| Formula | Space group | Method | Result |
|---|---|---|---|
| GdIrSi | Pnma | r2SCAN | mean Bader basin volume V_Bader of Gd 16.2 Å^3; mean Bader basin volume V_Bader of Ir 23.5 Å^3; mean Bader basin volume V_Bader of Si 14.8 Å^3 |
| NiSe5 | Cmmm, orthorhombic | r²SCAN+rVV10 | formation energy per atom -0.1 eV atom⁻¹ |